According to r2SCAN+SOC, a (100)-oriented surface of tetragonal Cu2PdSc2 [No. 139] (9.9 Å film) has a work function of 3.71 eV.